Crystal, Space group, Method, Localized surface plasmon resonance quality factor −ε1/ε2 at 1064 nm, Reflectivity at 1064 nm [%], Visible light transmission (VLT) at 10 nm film thickness [%], Absolute reflectance anisotropy between polarizations at 1064 nm [points]
ThAs2, Pnma, r2SCAN+rVV10, 0.00, 48, 17, 16
TaP2, C2/m, r2SCAN+rVV10, 0.00, 44, 23, 7